| Compound | Space group | System | Theory | Remark | γ_surf [J m-2] |
|---|---|---|---|---|---|
| SrPtO2 (100) surface | Pmmm, No. 47 | - | r2SCAN | may be polar | 1.79 |
| CaAuGa (210) surface | Pnma, No. 62 | - | r2SCAN | - | 0.92 |
| YNiAs (10-13) surface | P6_3/mmc, No. 194 | non-spin-polarized | PBEsol | - | 1.55 |
| PbCdTe2 | I-42d | (110) surface | r2SCAN | - | 0.18 |